First-principles data

Crystal  System  Functional  Remark  Soft-mode frequency ωs in the a direction [cm-1]  Soft-mode frequency ωs in the b direction [cm-1]  Frequency of the soft mode polarized along c [cm-1]  Relative contribution of the soft mode to the lattice dielectric constant along a  Soft-mode fraction of the ionic dielectric constant along b  c-axis soft-mode contribution normalized to the c-axis ionic dielectric constant
anatase TiO2:Y,Ta (1 Y and 1 Ta at Ti sites, 16-formula-unit cell)  lowest in energy of the arrangements tried, cell shape and volume relaxed, space group P1, parent anatase cell axes with a ≤ b  LDA  the same calculation in r2SCAN+rVV10 missed its lab check; the cell is polar, so this may be a frozen ferroelectric's response  36  248  320  0.38  0.43  0.25
rutile TiO2 with 2 Y for Ti and 1 O vacancy in 8 formula units  lowest arrangement found, (110) film clamped to the lattice of MoO2, space group P1, the ideal rutile cell's axes a ≤ b  r2SCAN+rVV10  this method missed its lab check; the rutile cell is partly reconstructed; functionals give different space groups; for one orientation of the dopants; r2SCAN+rVV10 missed a lab check of how strain shifts anatase's soft mode; undoped rutile TiO2 comes out much too soft  119  216  320  0.14  0.10  0.09
rutile TiO2 with 1 Sn for Ti in 8 formula units  stress-free, space group C2/m, the ideal rutile cell's axes a ≤ b  PBEsol  the same calculation in r2SCAN+rVV10 missed its lab check; undoped rutile TiO2 comes out much too soft  43  43  43  0.42  0.42  0.17
BaSnO3 crystallized in a perovskite lattice  biaxially strained (001) film, ε = -1%, space group P4/mmm, pseudo-cubic frame with a ≤ b  r2SCAN+rVV10  this method missed its lab check; functionals give different space groups; r2SCAN+rVV10 missed a lab check of how strain shifts anatase's soft mode  140  140  139  0.30  0.30  0.29
perovskite cell of 4 SrTiO3 units with 1 of its titanium atoms replaced by hafnium  pseudomorphic (001) layer, equibiaxial strain -2%, crystal symmetry P4, pseudocubic axis convention a ≤ b  LDA  the same calculation in r2SCAN+rVV10 missed its lab check; for one orientation of the dopants; the cell is polar, so this may be a frozen ferroelectric's response; r2SCAN+rVV10 missed a lab check of how strain shifts anatase's soft mode; omits the quantum motion that keeps real SrTiO3 non-polar  127  127  183  0.34  0.34  0.27
perovskite cell of 8 BaTiO3 units with 7 of its titanium atoms replaced by hafnium  one quasi-random supercell, stress: none, space group: P4/m, pseudocubic axes: a ≤ b ≤ c  LDA  the same calculation in r2SCAN+rVV10 missed its lab check; its symmetry isn't settled  74  74  72  0.61  0.61  0.62
MgO in the B1 (NaCl) phase  epitaxial (111) film, -2% in-plane biaxial strain, R-3m symmetry, axes apc ≤ bpc ≤ cpc  LDA  the same calculation in r2SCAN+rVV10 missed its lab check; r2SCAN+rVV10 missed a lab check of how strain shifts anatase's soft mode  444  444  444  0.67  0.67  0.67
perovskite cell of 8 SrTiO3 units with 4 of its strontium atoms replaced by barium  one quasi-random cell, (001) film clamped to the lattice of SrVO3, space group P42mc, pseudocubic axes a ≤ b  r2SCAN+rVV10  this method missed its lab check; for one orientation of the dopants; the cell is polar, so this may be a frozen ferroelectric's response; r2SCAN+rVV10 missed a lab check of how strain shifts anatase's soft mode; omits the quantum motion that keeps real SrTiO3 non-polar  182  182  171  0.12  0.12  0.46
rutile TiO2 supercell (16 formula units) containing 1 oxygen vacancy and 2 Al substituting for Ti  most stable of the arrangements considered, (110) epilayer, 50% of the pseudomorphic strain on IrO2, symmetry Cm, ideal rutile lattice directions, a no longer than b  PBEsol  the same calculation in r2SCAN+rVV10 missed its lab check; the rutile cell can't hold a distortion that may lower it; for one orientation of the dopants; the cell is polar, so this may be a frozen ferroelectric's response; r2SCAN+rVV10 missed a lab check of how strain shifts anatase's soft mode; undoped rutile TiO2 comes out much too soft  70  70  102  0.11  0.11  0.16
Ge-doped anatase TiO2 (6 Ge replacing Ti per 8 f.u.)  single SQS, zero stress, space group C2/m, ideal anatase axes with a ≤ b  LDA  the same calculation in r2SCAN+rVV10 missed its lab check  309  308  477  0.59  0.58  0.80
rutile TiO2 supercell (8 formula units) containing 1 oxygen vacancy and 2 Sc substituting for Ti  most energetically favorable configuration examined, (101) film epitaxially constrained to the RuO2 lattice, symmetry P1, ideal rutile parent-cell axes  r2SCAN+rVV10  this method missed its lab check; r2SCAN+rVV10 missed a lab check of how strain shifts anatase's soft mode; undoped rutile TiO2 comes out much too soft  222  222  268  0.16  0.16  0.11
a (110) superlattice of rutile TiO2 and HfO2  3 and 1 cation planes in turn, stress-free, space group Pm, the ideal rutile cell's axes a ≤ b  r2SCAN+rVV10  this method missed its lab check; the rutile cell can't hold a distortion that may lower it; the cell is polar, so this may be a frozen ferroelectric's response; undoped rutile TiO2 comes out much too soft  151  151  56  0.63  0.63  0.16
rutile-type TiO2–SnO2 superlattice with (101) interfaces  1 cation layers alternating with 1, unstressed Pc phase, parent rutile axes  LDA  the same calculation in r2SCAN+rVV10 missed its lab check; the cell is polar, so this may be a frozen ferroelectric's response; undoped rutile TiO2 comes out much too soft  103  98  103  0.25  0.50  0.24
rutile TiO2 supercell (8 formula units) containing 1 oxygen vacancy and 1 Be substituting for Ti  lowest-energy configuration in the search, zero-stress geometry, symmetry P1, a ≤ b along the parent rutile axes  PBEsol  the same calculation in r2SCAN+rVV10 missed its lab check; the cell is polar, so this may be a frozen ferroelectric's response; undoped rutile TiO2 comes out much too soft  100  99  145  0.14  0.12  0.39
perovskite SrTiO3 with 1 Ba for Sr in 8 formula units  stress-free, space group R3m, pseudocubic axes a ≤ b ≤ c  r2SCAN+rVV10  this method missed its lab check; functionals disagree on how polar it is; the cell is polar, so this may be a frozen ferroelectric's response; omits the quantum motion that keeps real SrTiO3 non-polar  77  77  77  0.78  0.78  0.78
perovskite-type SrTiO3 with 1 Sr atom and 1 O atom removed from a cell of 8 formula units  lowest arrangement found, stress-free, space group Amm2, pseudocubic axes a ≤ b ≤ c  LDA  the same calculation in r2SCAN+rVV10 missed its lab check; functionals disagree on whether it's polar; the cell is polar, so this may be a frozen ferroelectric's response; omits the quantum motion that keeps real SrTiO3 non-polar  138  138  71  0.12  0.12  0.92